Calculated properties

compound	space group	case	method	remark	result
rhombohedral KIBr<sub>2</sub>	R-3m	-	PBEsol+D4	-	hole effective mass (harmonic mean over directions) 1.097 m_e; polycrystalline shear modulus in the Voigt-Reuss-Hill approximation 3.41 GPa; E<sub>VRH</sub> 9.41 GPa; C<sub>11</sub> 19.44 GPa; C<sub>12</sub> 14.04 GPa
tetragonal Al<sub>3</sub>CuN<sub>2</sub>S<sub>2</sub>	P-4m2	-	DFT (PBEsol)	-	polycrystalline shear modulus in the Voigt-Reuss-Hill approximation 56.12 GPa; E<sub>VRH</sub> 147.8 GPa; C<sub>11</sub> 234.3 GPa; C<sub>12</sub> 68.88 GPa; C<sub>13</sub> 114.5 GPa
tetragonal Mg<sub>3</sub>HgO<sub>4</sub>	P-4m2	-	MACE-MPA-0 (machine-learned potential)	-	wavenumber of the lowest-lying optical phonon at the Brillouin zone centre (negative if imaginary) 37.73 cm^-1
orthorhombic AlGa<sub>4</sub>In<sub>2</sub>P<sub>7</sub>	Imm2	uniaxial strain ∥ [100]: +1%	DFT (PBEsol)	-	theoretical lowest direct bandgap 1.159 eV
tetragonal SnIn<sub>2</sub>ZnN<sub>4</sub>	I-4	+2.25% [100]/[001] shear strain	DFT (PBEsol)	-	theoretical electronic band gap 0.00 eV
monoclinic CuCl<sub>3</sub>	C2/m	-	PBEsol+SOC	not the ground state	largest atomic spin magnetic moment 0.684 μB; largest orbital moment magnitude on any atom 0.053 μB
trigonal SnInAuPt<sub>3</sub>	P3m1	-	DFT (r2SCAN)	-	ρλ along the c-axis 12.42 10⁻¹⁶ Ω m²
monoclinic Cd<sub>2</sub>SrRb<sub>2</sub>S<sub>4</sub>	C2/m	-	DFT (r2SCAN)	-	mean high-frequency relative permittivity 4.063; n<sub>∞</sub> (orientational average) 2.016
monoclinic CsI<sub>2</sub>	C2/m	+6.75% [010]/[100] shear strain	MACE-MPA-0+D3(BJ) (machine-learned potential)	without LO-TO splitting	highest optical phonon frequency at Γ 174 cm^-1
PbSe2	Pa-3	-	hybrid DFT (HSE06)	-	theoretical lowest direct bandgap 1.304 eV
cubic Nb<sub>3</sub>Se	Pm-3n	-	PET-OMAD-S (machine-learned potential)	-	bulk modulus B 160 GPa
Cd6Te5S	I222	-	DFT (r2SCAN)	-	bulk modulus B 48 GPa